First-principles data

Task: estimate the PET-MAD-S 1.6 (machine-learned potential) result for VRh2 intermetallic [Fmmm].
Answer: V/N 14 Å^3/atom

Task: estimate the DFT (r2SCAN) result for Pd substituting for Ir (next to 6 Ga and 7 Ir) in Ir2Ga [P2/m] (1 in 16).
Answer: cell length a 4.632 Å, cell length b 2.803 Å, lattice constant c 6.573 Å, average nearest-neighbor distance at the 13-coordinate dopant site 2.780 Å and volumetric strain based on volume per atom 0.189 %